Simulation summary

We ran HSE on O-site vacancy in an amorphous InGaZnO₄ model cooled at 3 K/ps (structure 3, 168 atoms per cell) (remark: a learned potential made the glass; not checked against measurements) and found that its long-range migration barrier from the lowest-energy site, charge state +2 is 1.39 eV.